Within MACE-MPA-0 (machine-learned potential), a neutral missing gallium atom (VGa) in monoclinic GaIr₂ in P2/m (24-atom cell, Ga-rich) is found to have an energy of formation of 2.3 eV.
Within mBEEF, hafnium at the zirconium position (HfZr) in tetragonal Ni₂ZrSi₂ in P4/nmm (1 in 8) is found to have a mean density of states in a window of roughly ±0.4 eV centred on EF of 0.454 states/eV per atom.